DFT results

* Cu(CO)(HSO4) (space group P21/c, no. 14), (1 0 -1) surface: r2SCAN+rVV10 surface energy 0.19 J/m²
* GdNiZn (space group P-62m, no. 189), (11-21) surface: r2SCAN meta-GGA surface energy 1.21 J/m²
* MnIn7Ga24N32 (space group P-43m, no. 215), (1 1 1) surface: r2SCAN meta-GGA (remark: may be polar) surface energy 2.16 J/m²
* RhSb3 (space group Im-3), (110) surface: r2SCAN+rVV10 surface energy 1.20 J/m²
* Y2PI2 (space group R-3m, no. 166), (0001) surface: r2SCAN+rVV10 surface energy 0.12 J/m²
* Ba2Pd9Sb3 (space group C2/c, no. 15), (0 0 1) surface: r2SCAN meta-GGA surface energy 0.86 J/m²
* ternary skutterudite Rh2Ge3S3 (space group R-3), (31-42) surface: r2SCAN meta-GGA surface energy 1.16 J/m²
* B19 WIr (space group Pmma), (011) surface: r2SCAN meta-GGA surface energy 3.08 J/m²